r²SCAN gives the Nb5Au (1 0 0) surface in Cmmm (t_film = 9.2 Å) an electron work function of 4.48 eV.
GGA-PBEsol gives the MgTaRh2 (1 1 0) surface in P4/mmm (t_film = 10.7 Å) an electron work function of 4.49 eV.
vdW-DF-C09 predicts that the LaRuIrP2 (1 0 0) surface in P4/nmm (t_film = 6.3 Å) has an electron work function of 3.74 eV.
r²SCAN gives an isolated sheet of SbP in P-1 (4 layers thick) (remark: doubtful) an electron work function of 4.54 eV.
r2SCAN+SOC predicts that the (100) surface of α-WB in I41/amd (4.7 Å film) has an electron work function of 4.58 eV.
r²SCAN gives the AlB2-type ScB2 (10-11) surface in P6/mmm (t_film = 4.3 Å) an electron work function of 3.58 eV. Measurements on ScB2 (P6/mmm) find a work function of 2.9 eV (Richardson constant 4.6 A/cm2K2).
HSE gives the (001) surface of Mg2IrZn2 in C2/c (9.9 Å film) an electron work function of 3.91 eV.
r²SCAN predicts that a (110)-oriented film of TiNbO4 (approximately 7 Å in thickness, {100}-oriented with respect to the parent tetragonal axes) has an electron work function of 4.37 eV.
MVS gives the YAu3 (0 0 1) surface in Pmmn (t_film = 5.1 Å) an electron work function of 4.04 eV.
r²SCAN predicts that the (110) surface of BaPdCuGa2 in P4/nmm (8.7 Å film) has an electron work function of 3.13 eV.
PBEsol+U gives the Ag2CrO2 (10-10) surface in P-3m1 (t_film = 7.6 Å) an electron work function of 4.87 eV.
GGA-PBEsol predicts that a (010)-oriented film of K2N2Cl (ca. 8 Å thick, in the ordered crystal's own setting, outermost K sites occupied by Rb) has an electron work function of 1.51 eV.
WC gives the ordered In0.6Al0.4As0.2Sb0.8 (1 0 0) surface in I-4m2 (t_film = 6.7 Å) (remark: doubtful) an electron work function of 4.53 eV.
HSE predicts that the Sc2HfZn6 (10-10) surface in P6/mmm (t_film = 12.9 Å) has an electron work function of 4.21 eV.
HSE gives the ZrNiSi (1 0 0) surface in Imm2 (t_film = 7.8 Å) an electron work function of 4.23 eV.
MS-PBEl gives a (110)-oriented film of NbWMo (film thickness ca. 8 Å, Miller–Bravais indices {10-10} in the hexagonal parent, Ta substitution at the outermost W positions) an electron work function of 3.65 eV.
rev-vdW-DF2 gives the Ta2CN (1 1 0) surface in Cmc2_1 (t_film = 12.4 Å) an electron work function of 3.33 eV.
HISS predicts that the (110) surface of EuHg in Pm-3m (13.4 Å film) has an electron work function of 2.94 eV.
GGA-PBEsol gives a (010)-oriented film of SrAg2In5 (ca. 12 Å thick, in the ordered crystal's own setting, outermost In sites occupied by Pb) an electron work function of 3.68 eV.
r²SCAN predicts that the (010) surface of Sc6As2S in C2/m (7.4 Å film) has an electron work function of 3.17 eV.
GGA-PBEsol predicts that the ScZrGe (0 0 1) surface in P4/nmm (t_film = 7.5 Å) has an electron work function of 3.06 eV.
r2SCAN+rVV10 gives the Ti4Fe2As3 (0 1 0) surface in Amm2 (t_film = 16.6 Å) (remark: doubtful) an electron work function of 3.91 eV.
rev-vdW-DF2 predicts that the (11-20) surface of Ge6SiC in R3m (5.7 Å film) has an electron work function of 4.41 eV.
HISS gives the Y4ScAu5 (1 1 0) surface in P4/mmm (t_film = 4.9 Å) an electron work function of 3.52 eV.